Calculated properties

At the r2SCAN+rVV10 level, a Mo atom (bonded to 6 C) of intact adsorbed Mo(CO)6 on bare Cu(100) (coverage 0.99 per nm²) (remark: at best metastable, as a reacted form is lower) shows a shortest bond length Mo-C of 2.00 Å, a longest bond length Mo-C of 2.27 Å and a height above the adsorbate-free surface's top heavy atom of 2.4 Å.